Computed values

r²SCAN gives Al on Zr's site next to La on Zr's site in monoclinic ZrO2 (P21/c) (remark: the host may rearrange around Al_Zr–La_Zr(0)) a metastable (0/-1) CTL above the VBM of 0.88 eV. HSE06 gives S on O's site next to a vacancy of Hf in monoclinic HfO2 (P21/c) (remark: S_O–v_Hf can rearrange into a lower defect) a metastable (-2/-3) CTL above the VBM of 3.88 eV, a metastable (-2/-3) CTL below the CBM of 1.81 eV, a metastable (-3/-4) CTL above the VBM of 3.00 eV and a metastable (-3/-4) CTL below the CBM of 2.69 eV. HSE06 predicts that the Ga-Mg pair (Ga_Hf–Mg_Hf) in HfZrO4 (Pc) (chemically ordered alloy) has a metastable (-2/-3) CTL above the VBM of 1.14 eV and a metastable (-2/-3) CTL below the CBM of 4.44 eV. HSE06 predicts that an interstitial H atom (H_i) in corundum (Al2O3) has a metastable (+1/0) CTL above the VBM of 6.06 eV, a metastable (+1/0) CTL below the CBM of 2.04 eV, a metastable (0/-1) CTL above the VBM of 4.91 eV and a metastable (0/-1) CTL below the CBM of 3.19 eV.